1. C4H10N2 (P21/c): r2SCAN+rVV10 d_NN(H–N) 1.03 Å, d_NN(C–H) 1.09 Å
2. Sc₅CoIn₂ (Pbam): DFT-r2SCAN main component V_zz of the EFG tensor at Co 2.77 ×10²¹ V/m², cobalt electric field gradient (EFG) asymmetry parameter 0.55, Co NQCC (absolute value) 28.1 MHz, Co NQR frequency ν_NQR (highest line) 5.83 MHz, main component V_zz of the EFG tensor at In 9.15 ×10²¹ V/m², indium electric field gradient (EFG) asymmetry parameter 0.20
3. hcp gadolinium (P6₃/mmc): DFT-r2SCAN d(log moment)/d(log volume) 0.03, K 37.9 GPa; vs measured: bulk modulus = 37.9 GPa (α, 298 K)
4. AuSb (Cm): DFT-r2SCAN N(E_F) with SOC 0.34 per eV per atom
5. Cs₂AgI₅ (Fmmm): r2SCAN+SOC spin-orbit-induced spin splitting in the valence band 0.00 meV, linear-in-k valence-band spin-splitting parameter 0.00 eV Å, conduction-band spin splitting 0.00 meV, conduction-band spin-splitting constant α 0.00 eV Å
6. La₂Mg₄FeCu (Amm2): DFT-r2SCAN shear elastic modulus 24.4 GPa, Young's modulus (Y) 62.2 GPa, Poisson's ratio σ 0.27, density 4.36 g/cm³, K 45.9 GPa, universal anisotropy index A^U 1.5
7. CaLa₁₂Ni₆ (Im3̄): DFT-r2SCAN number of electrons outside the atoms per formula unit 0.50
8. SrRh₂PdGa₄ (R3̄m): DFT-r2SCAN reflectivity for light of wavelength 450 nm 44 %, reflectivity for light of wavelength 550 nm 53 %, reflectivity for light of wavelength 633 nm 60 %, reflectivity for light of wavelength 650 nm 59 %
9. Ca₃Pt₂Zn₉ (Immm): DFT-r2SCAN real part of the dielectric constant at a wavelength of 633 nm -14, imaginary relative permittivity (2nk) at 633 nm 14
10. TaFe₂Al₅ (I4/mmm): DFT-r2SCAN ε_2^inter(0.5 eV) 44, ε_2^inter(0.75 eV) 41, ε_2^inter(1 eV) 33, ε_2^inter(1.25 eV) 35, ε_2^inter(1.5 eV) 31, ε_2^inter(2 eV) 23
11. Ba₂Al (I4/mmm): r2SCAN+rVV10 spectral width of the indefinite-permittivity range 0.00 eV, average interband dielectric loss factor ε″ over the 800–2500 nm band 25
12. BaIrSn (P21/c): DFT-r2SCAN E_form -0.56 eV atom⁻¹